Computed values

crystal & space group & system & method & remark & result \\
\hline
GdCrO$_{4}$ & I4$_{1}$/amd & (110) facet, 5.1 Å thick film & PBEsol+SOC & - & WF 4.8 eV \\
Zr$_{2}$PdGa & P4/mmm & (110) facet, 10.7 Å thick film & v2-sregTM & - & density of states N(E) averaged over approximately E$_{F}$ ± 0.2 eV 0.828 states/eV per atom \\
Cs2VCl4Br2 & I4/mmm & Sr substituting for Cs, 1 in 8 & DFT-r2SCAN & - & density of states N(E) averaged over approximately E$_{F}$ ± 0.4 eV 0.218 states/eV per atom; DOS spin polarization near E$_{F}$ 99.82 %; total spin moment per cell 5 μ_B; maximum spin magnetic moment on a single atom 1.436 μ_B \\
CaMnAsH & P4/nmm & neutral Ca vacancy, 32-atom cell & DFT-HSE06 & - & density of states N(E) averaged over approximately E$_{F}$ ± 0.4 eV 0.161 states/eV per atom; DOS spin polarization near E$_{F}$ 40.69 %; total spin moment per cell 37.46 μ_B; maximum spin magnetic moment on a single atom 4.398 μ_B \\
CaGa$_{2}$SiN$_{4}$ & I-42m & (100) facet, 9.8 Å thick film & HISS+SOC & - & electron affinity χ 4.4 eV \\
CoAuCu$_{4}$Sn$_{6}$ & P-3m1 & - & DFT-r2SCAN & - & compression modulus 97 GPa \\
LiAg$_{3}$Cl$_{4}$ & I-42m & - & DFT-r2SCAN & - & threshold energy for strong absorption (10 per micrometer) 4.899 eV; reflectance (589 nm) 9.797 %; refractive index at 589 nm 1.911; extinction coefficient k at 589 nm 0.001; refractive index at 193 nm 2.230; extinction coefficient k at 193 nm 0.350 \\
Os5Ru4As6 & R3 & - & N12 & doubtful: it includes the strain energy of another functional's geometry & alloy formation enthalpy from the P-3m1 parent compounds Ru$_{3}$As$_{2}$ and Os$_{3}$As$_{2}$ 0.469 meV/atom \\
Au12CuIn3 & Amm2 & - & r2SCAN+SOC & - & density of states N(E) averaged over approximately E$_{F}$ ± 0.4 eV 0.303 states/eV per atom \\
Ti2NbIn & P4/mmm & - & DFT-HSE06 & - & density of states N(E) averaged over approximately E$_{F}$ ± 0.4 eV 0.752 states/eV per atom \\
CaPt4Ga6 & P-6m2 & Ag substituting for Pt (10-fold site), 1 in 12 & DFT-PBEsol & doubtful & energy of substitution 1.4 eV \\
La$_{2}$TaN$_{3}$O & Immm & (100) facet, 4.0 Å thick film & r2SCAN+rVV10 & - & surface energy per unit area 1.3 J m-2 \\